First-principles data

Q: What does HISS give for a near-interface O vacancy with added NH, for a-HfO₂ on a-In₂O₃ (0.0 Å deep in a-HfO₂, measured from interface 1) (remark: one site in one model; shallow levels aren't counted; the passivant doesn't stay bonded at the defect; includes a wider rearrangement of the stack; its depth differs with its charge)?
A: The stable charge with the Fermi level at the VBM of amorphous In2O3 is 4 e and the stable charge with the Fermi level at the CBM of amorphous In2O3 is 0.00 e.